DFT results

| Formula | Symmetry | Functional | Computed band gap [eV] |
|---|---|---|---|
| ZnSiCl6 | P-3 | DFT (PBE) | 1.7 |